{"formula": "a-InGaZnO4 (cooling rate 270 K/ps)", "case": "O atom (neighbours Zn at 1.98 Å (which has 4 O), Zn at 2.11 Å (3 O), In at 2.13 Å (6 O), In at 2.16 Å (5 O); 2.82 Å from the defect) at an O vacancy (charge 0; the missing O was bonded to 2 In and 1 Zn; nearest metals Zn at 1.7 Å, In at 1.8 Å, In at 2.3 Å, Ga at 3.2 Å and Ga at 3.2 Å), 1 eV broadening, energy scale calibrated to ZnO's measured peak", "xc": "LAK with a full core hole on r²SCAN geometries", "remark": "not checked against measurements; a learned potential made the glass", "absolute height of the 1st of 2 peaks in the oxygen K-edge absorption spectrum [Mb]": 0.89, "absolute height of the 2nd of 2 peaks in the oxygen K-edge absorption spectrum [Mb]": 0.87}